Bi3Mo2SbO12 (space group P1), temperature: 900, doping: 19 by r2SCAN with spin-orbit coupling => conductivity mass with 10¹⁹ electrons per cm³ at 900 K 2.41 mₑ, peak power factor with electrons at 900 K for 10 fs 19.5 μW/(cm K²), peak power factor with electrons at 900 K for 10 fs along the best axis 51.5 μW/(cm K²), conductivity mass with 10¹⁹ holes per cm³ at 900 K 8.45 mₑ, peak power factor with holes at 900 K for 10 fs 6.8 μW/(cm K²), peak power factor with holes at 900 K for 10 fs along the best axis 15.7 μW/(cm K²)
CdGa4Sb4S (space group R3m), temperature: 900, doping: 19 by r2SCAN with spin-orbit coupling => conductivity mass with 10¹⁹ electrons per cm³ at 900 K 0.16 mₑ, peak power factor with electrons at 900 K for 10 fs 37.2 μW/(cm K²), peak power factor with electrons at 900 K for 10 fs along the best axis 42.7 μW/(cm K²), conductivity mass with 10¹⁹ holes per cm³ at 900 K 0.37 mₑ, peak power factor with holes at 900 K for 10 fs 15.6 μW/(cm K²), peak power factor with holes at 900 K for 10 fs along the best axis 21.3 μW/(cm K²)